{"formula": "α-cristobalite SiO2(101) with 2.4 OSiMe3 and 2.4 OH per nm²", "case": "C atom (in a molecule with no bond to the surface; bonded to 3 H and C) of intact adsorbed EtOH, coverage 0.61 per nm²", "xc": "HSE06 ΔSCF on r2SCAN+rVV10 geometries", "remark": "its lab check passed, but had no case like this; one of several forms of this termination", "C 1s core-electron binding energy (CEBE) from the adsorbate-free substrate's vacuum level on a scale anchored to one measured line [eV]": 289.84}